{"formula": "Mn6FeInO2", "sg": "Fm-3m, No. 225", "xc": "PET-OMat-S (machine-learned potential)", "K_0 [GPa]": 71}
{"formula": "FeIr3Ni2", "sg": "Cmmm, No. 65", "xc": "PBEsol", "K_0 [GPa]": 296}
{"formula": "ordered Sr0.75Ca0.25O", "sg": "Cmmm, No. 65", "xc": "MACE-MPA-0 (machine-learned potential)", "K_0 [GPa]": 88}
{"formula": "Cd3AsCl3", "sg": "Pm, No. 6", "xc": "r²SCAN", "K_0 [GPa]": 14}
{"formula": "MgCoGa", "sg": "P4/nmm, No. 129", "xc": "PET-OMat-S (machine-learned potential)", "K_0 [GPa]": 74}
{"formula": "Y4AuZn", "sg": "P4/mmm", "xc": "MACE-MPA-0 (machine-learned potential)", "K_0 [GPa]": 52}
{"formula": "RbLiMoO4", "sg": "P63, No. 173", "xc": "PET-OMat-S (machine-learned potential)", "remark": "doubtful: the cell is unstable against strain in DFT", "K_0 [GPa]": 22}
{"formula": "Ti4RuNiAl6", "sg": "Imm2, No. 44", "xc": "MACE-MPA-0 (machine-learned potential)", "K_0 [GPa]": 138}
{"formula": "Ca3GeO5", "sg": "P-43m, No. 215", "xc": "rigid-ion Morse (force field)", "K_0 [GPa]": 93}
{"formula": "K2AgCuTe2", "sg": "P-6m2, No. 187", "xc": "AM05", "K_0 [GPa]": 32}
{"formula": "CuSiO3", "sg": "R3c, No. 161", "xc": "PBEsol", "K_0 [GPa]": 238}
{"formula": "CaMg2S3", "sg": "C2/c, No. 15", "xc": "PBEsol", "K_0 [GPa]": 71}